First-principles data

Crystal, Space group, Method, Remark, top zone-centre optical mode [1/cm]
ordered Ba0.25Ca0.75O, "Cmmm, no. 65", DFT-PBEsol, without LO-TO splitting, 489